Computed values

| crystal | space group | case | functional | BEEF-vdW formation energy [eV per atom] | formation energy uncertainty from the BEEF-vdW ensemble [eV per atom] |
|---|---|---|---|---|---|
| Ru7C | R-3m | compare: elements | BEEF-vdW | 0.098 | 0.020 |